Simulation summary

According to GGA-PBEsol, the (11-20) surface plane of Cd1 Pb1 Se1 Te1 (space group P3m1) (4.6 Å thick layer) has a surface energy of 0.2 J/m2.
At the revPBE level, the (010) surface plane of FeB-type YNi (space group Pnma) (4.1 Å thick layer) (remark: doubtful: it includes the strain energy of another functional's geometry) shows a surface energy of 1.1 J/m2.
According to MACE-MPA-0 (machine-learned potential), the (100) surface plane of FeB-type HfSi (6.9 Å thick layer) has a surface energy of 2.3 J/m2.
According to GGA-PBEsol, the (001) surface plane of MoSi2-type Hf2Cu (22.0 Å thick layer) has a surface energy of 2.8 J/m2.
According to DFT-LDA, the (010) surface plane of ordered ZrSi0.5Ge0.5 (space group P21/m) (3.9 Å thick layer) (remark: doubtful: it includes the strain energy of another functional's geometry) has a surface energy of 2.1 J/m2.
At the MACE-MPA-0 (machine-learned potential) level, the (010) surface of Fe3Co2Ni (space group Cmmm) (17.5 Å film) shows a surface energy of 2.4 J/m2.
At the GGA-PBEsol level, the (001) surface plane of FeSi-type RhSi (7.1 Å thick layer) (remark: doubtful: it includes the strain energy of another functional's geometry) shows a surface energy of 1.6 J/m2.
At the r2SCAN+rVV10 level, the (100) surface plane of Al2 In2 Sr1 (space group Imm2) (4.7 Å thick layer) (remark: doubtful: it includes the strain energy of another functional's geometry) shows a surface energy of 0.8 J/m2.
At the PW91 level, the (11-20) surface plane of C3 Ge1 Si1 Sn3 (space group R3m) (3.6 Å thick layer) (remark: doubtful: it includes the strain energy of another functional's geometry) shows a surface energy of 0.5 J/m2.
According to GGA-PBE, the (11-20) surface plane of B1 In1 P2 (space group R3m) (5.4 Å thick layer) (remark: doubtful: it includes the strain energy of another functional's geometry) has a surface energy of 0.1 J/m2.
At the GGA-PBEsol level, the (11-20) surface plane of As1 Bi1 Ga1 In1 (space group R3m) (6.6 Å thick layer) shows a surface energy of 0.5 J/m2.
At the PET-MAD-S 1.6 (machine-learned potential) level, the (11-20) surface plane of In2 N1 P1 (space group P3m1) (5.8 Å thick layer) shows a surface energy of 0.7 J/m2.